First-principles data

a fit to the RPA's screening (on r2SCAN's bands) run on 2H-CuAlO2 (space group #194) finished: inverse screening radius = 1.40 Å⁻¹
r2SCAN+U, with HSE06's ε∞ run on columbite NiNb2O6 finished: highest Γ-point phonon frequency including LO–TO splitting = 885 1/cm
r2SCAN+rVV10 run on Be3PdTe4 (space group P-4m2) finished: V/N = 23.4 A^3/atom
r2SCAN with the gap of HSE06, with independent particles run on Mg5ZrTa2N8 (space group C2/m) finished: optical constant k of the film at 193 nm = 0.91, n (film, λ = 193 nm) = 2.24